DFT-r2SCAN predicts that MgNb₂O₆ (magnesium niobate) [P2₁/c, no. 14] has a r.m.s. amplitude of vibration of magnesium parallel to the a axis at 298 K of 0.063 Å, a r.m.s. amplitude of vibration of magnesium parallel to the b axis at 298 K of 0.101 Å, a root mean square atomic displacement (Mg, ∥ c, 298 K) of 0.073 Å, a r.m.s. amplitude of vibration of niobium parallel to the a axis at 298 K of 0.063 Å, a r.m.s. amplitude of vibration of niobium parallel to the b axis at 298 K of 0.070 Å and a root mean square atomic displacement (Nb, ∥ c, 298 K) of 0.063 Å. r2SCAN+U gives CoGaAlO4 [P4122] a root mean square atomic displacement (O, ∥ c, 298 K) of 0.065 Å and a root-mean-square displacement of oxygen perpendicular to the c axis at 298 K of 0.065 Å. DFT-r2SCAN gives PdInTaO₆ [P4₂nm, no. 102] a root mean square atomic displacement (O, ∥ c, 298 K) of 0.067 Å and a root-mean-square displacement of oxygen perpendicular to the c axis at 298 K of 0.081 Å. DFT-r2SCAN predicts that scheelite lithium lutetium fluoride has a root mean square atomic displacement (Li, ∥ c, 298 K) of 0.127 Å, a root-mean-square displacement of lithium perpendicular to the c axis at 298 K of 0.103 Å, a root mean square atomic displacement (Lu, ∥ c, 298 K) of 0.067 Å, a root-mean-square displacement of lutetium perpendicular to the c axis at 298 K of 0.077 Å, a root mean square atomic displacement (F, ∥ c, 298 K) of 0.099 Å and a root-mean-square displacement of fluorine perpendicular to the c axis at 298 K of 0.103 Å. DFT-r2SCAN gives stannite-type CFTSe a root mean square atomic displacement (Cu, ∥ c, 298 K) of 0.137 Å, a root-mean-square displacement of copper perpendicular to the c axis at 298 K of 0.130 Å, a root mean square atomic displacement (Fe, ∥ c, 298 K) of 0.113 Å, a root-mean-square displacement of iron perpendicular to the c axis at 298 K of 0.108 Å, a root mean square atomic displacement (Sn, ∥ c, 298 K) of 0.104 Å and a root-mean-square displacement of tin perpendicular to the c axis at 298 K of 0.101 Å. r2SCAN+rVV10 gives Tl₄PbI₆ [Pbam, no. 55] a r.m.s. amplitude of vibration of iodine parallel to the a axis at 298 K of 0.166 Å, a r.m.s. amplitude of vibration of iodine parallel to the b axis at 298 K of 0.156 Å and a root mean square atomic displacement (I, ∥ c, 298 K) of 0.150 Å. DFT-r2SCAN gives FrClF₄ [C2/c, no. 15] a r.m.s. amplitude of vibration of fluorine parallel to the a axis at 298 K of 0.220 Å, a r.m.s. amplitude of vibration of fluorine parallel to the b axis at 298 K of 0.241 Å and a root mean square atomic displacement (F, ∥ c, 298 K) of 0.266 Å. r2SCAN+rVV10 predicts that Ca₅SnTe₆ [C2/m, no. 12] has a r.m.s. amplitude of vibration of calcium parallel to the a axis at 298 K of 0.114 Å, a r.m.s. amplitude of vibration of calcium parallel to the b axis at 298 K of 0.114 Å, a root mean square atomic displacement (Ca, ∥ c, 298 K) of 0.114 Å, a r.m.s. amplitude of vibration of tin parallel to the a axis at 298 K of 0.123 Å, a r.m.s. amplitude of vibration of tin parallel to the b axis at 298 K of 0.124 Å and a root mean square atomic displacement (Sn, ∥ c, 298 K) of 0.123 Å. DFT-r2SCAN gives SrMg₂Al₂N₄ [Cm, no. 8] a r.m.s. amplitude of vibration of aluminum parallel to the a axis at 298 K of 0.059 Å, a r.m.s. amplitude of vibration of aluminum parallel to the b axis at 298 K of 0.060 Å, a root mean square atomic displacement (Al, ∥ c, 298 K) of 0.059 Å, a r.m.s. amplitude of vibration of nitrogen parallel to the a axis at 298 K of 0.070 Å, a r.m.s. amplitude of vibration of nitrogen parallel to the b axis at 298 K of 0.065 Å and a root mean square atomic displacement (N, ∥ c, 298 K) of 0.069 Å. r2SCAN+rVV10 gives Cs₂BaThS₄ [P2/m, no. 10] a r.m.s. amplitude of vibration of thorium parallel to the a axis at 298 K of 0.085 Å, a r.m.s. amplitude of vibration of thorium parallel to the b axis at 298 K of 0.079 Å, a root mean square atomic displacement (Th, ∥ c, 298 K) of 0.094 Å, a r.m.s. amplitude of vibration of sulfur parallel to the a axis at 298 K of 0.105 Å, a r.m.s. amplitude of vibration of sulfur parallel to the b axis at 298 K of 0.104 Å and a root mean square atomic displacement (S, ∥ c, 298 K) of 0.108 Å. DFT-r2SCAN predicts that CaMg₂F₆ [C2/m, no. 12] has a r.m.s. amplitude of vibration of fluorine parallel to the a axis at 298 K of 0.113 Å, a r.m.s. amplitude of vibration of fluorine parallel to the b axis at 298 K of 0.117 Å and a root mean square atomic displacement (F, ∥ c, 298 K) of 0.118 Å. DFT-r2SCAN gives BaCaSn [P4/nmm, no. 129] a root mean square atomic displacement (Ba, ∥ c, 298 K) of 0.121 Å, a root-mean-square displacement of barium perpendicular to the c axis at 298 K of 0.147 Å, a root mean square atomic displacement (Ca, ∥ c, 298 K) of 0.123 Å, a root-mean-square displacement of calcium perpendicular to the c axis at 298 K of 0.109 Å, a root mean square atomic displacement (Sn, ∥ c, 298 K) of 0.110 Å and a root-mean-square displacement of tin perpendicular to the c axis at 298 K of 0.112 Å. r2SCAN+U gives Ga₂CrMoO₆ [C2/c, no. 15] a r.m.s. amplitude of vibration of molybdenum parallel to the a axis at 298 K of 0.060 Å, a r.m.s. amplitude of vibration of molybdenum parallel to the b axis at 298 K of 0.057 Å, a root mean square atomic displacement (Mo, ∥ c, 298 K) of 0.056 Å, a r.m.s. amplitude of vibration of oxygen parallel to the a axis at 298 K of 0.079 Å, a r.m.s. amplitude of vibration of oxygen parallel to the b axis at 298 K of 0.074 Å and a root mean square atomic displacement (O, ∥ c, 298 K) of 0.071 Å. r2SCAN+rVV10 predicts that C₂HK₅N₄ [P4/ncc, no. 130] has a root mean square atomic displacement (H, ∥ c, 298 K) of 0.178 Å and a root-mean-square displacement of hydrogen perpendicular to the c axis at 298 K of 0.196 Å. DFT-r2SCAN gives CaHf(BO3)2 [R-3] a root mean square atomic displacement (Ca, ∥ c, 298 K) of 0.080 Å, a root-mean-square displacement of calcium perpendicular to the c axis at 298 K of 0.086 Å, a root mean square atomic displacement (Hf, ∥ c, 298 K) of 0.071 Å, a root-mean-square displacement of hafnium perpendicular to the c axis at 298 K of 0.063 Å, a root mean square atomic displacement (B, ∥ c, 298 K) of 0.082 Å and a root-mean-square displacement of boron perpendicular to the c axis at 298 K of 0.070 Å. r2SCAN+U gives Sr3Ni2O5 [Immm] a r.m.s. amplitude of vibration of oxygen parallel to the a axis at 298 K of 0.100 Å, a r.m.s. amplitude of vibration of oxygen parallel to the b axis at 298 K of 0.070 Å and a root mean square atomic displacement (O, ∥ c, 298 K) of 0.073 Å. r2SCAN+rVV10 predicts that PtGeSe₄ [C2/m, no. 12] has a r.m.s. amplitude of vibration of platinum parallel to the a axis at 298 K of 0.086 Å, a r.m.s. amplitude of vibration of platinum parallel to the b axis at 298 K of 0.062 Å, a root mean square atomic displacement (Pt, ∥ c, 298 K) of 0.063 Å, a r.m.s. amplitude of vibration of germanium parallel to the a axis at 298 K of 0.111 Å, a r.m.s. amplitude of vibration of germanium parallel to the b axis at 298 K of 0.079 Å and a root mean square atomic displacement (Ge, ∥ c, 298 K) of 0.076 Å. DFT-r2SCAN gives BaNd₂O₄ [Pnma, no. 62] a r.m.s. amplitude of vibration of oxygen parallel to the a axis at 298 K of 0.099 Å, a r.m.s. amplitude of vibration of oxygen parallel to the b axis at 298 K of 0.083 Å and a root mean square atomic displacement (O, ∥ c, 298 K) of 0.093 Å. DFT-r2SCAN gives Gd3RuO7 [Cmc21] a r.m.s. amplitude of vibration of oxygen parallel to the a axis at 298 K of 0.091 Å, a r.m.s. amplitude of vibration of oxygen parallel to the b axis at 298 K of 0.109 Å and a root mean square atomic displacement (O, ∥ c, 298 K) of 0.078 Å. DFT-r2SCAN gives Mn₃CrS₆ [R3̄, no. 148] a root mean square atomic displacement (Mn, ∥ c, 298 K) of 0.100 Å, a root-mean-square displacement of manganese perpendicular to the c axis at 298 K of 0.088 Å, a root mean square atomic displacement (Cr, ∥ c, 298 K) of 0.083 Å, a root-mean-square displacement of chromium perpendicular to the c axis at 298 K of 0.098 Å, a root mean square atomic displacement (S, ∥ c, 298 K) of 0.105 Å and a root-mean-square displacement of sulfur perpendicular to the c axis at 298 K of 0.098 Å. r2SCAN+rVV10 gives Ba₃TlBr [P2₁/m, no. 11] a r.m.s. amplitude of vibration of bromine parallel to the a axis at 298 K of 0.146 Å, a r.m.s. amplitude of vibration of bromine parallel to the b axis at 298 K of 0.149 Å and a root mean square atomic displacement (Br, ∥ c, 298 K) of 0.161 Å. DFT-r2SCAN predicts that Rh₂Si [Pnma, no. 62] has a r.m.s. amplitude of vibration of rhodium parallel to the a axis at 298 K of 0.069 Å, a r.m.s. amplitude of vibration of rhodium parallel to the b axis at 298 K of 0.065 Å, a root mean square atomic displacement (Rh, ∥ c, 298 K) of 0.065 Å, a r.m.s. amplitude of vibration of silicon parallel to the a axis at 298 K of 0.083 Å, a r.m.s. amplitude of vibration of silicon parallel to the b axis at 298 K of 0.067 Å and a root mean square atomic displacement (Si, ∥ c, 298 K) of 0.071 Å. DFT-r2SCAN gives Ca2ZrSnO6 [R3] a root mean square atomic displacement (Ca, ∥ c, 298 K) of 0.093 Å, a root-mean-square displacement of calcium perpendicular to the c axis at 298 K of 0.077 Å, a root mean square atomic displacement (Zr, ∥ c, 298 K) of 0.060 Å, a root-mean-square displacement of zirconium perpendicular to the c axis at 298 K of 0.057 Å, a root mean square atomic displacement (Sn, ∥ c, 298 K) of 0.057 Å and a root-mean-square displacement of tin perpendicular to the c axis at 298 K of 0.054 Å. r2SCAN+rVV10 gives CdBeTe₂ [Pmc2₁, no. 26] a r.m.s. amplitude of vibration of tellurium parallel to the a axis at 298 K of 0.111 Å, a r.m.s. amplitude of vibration of tellurium parallel to the b axis at 298 K of 0.108 Å and a root mean square atomic displacement (Te, ∥ c, 298 K) of 0.102 Å.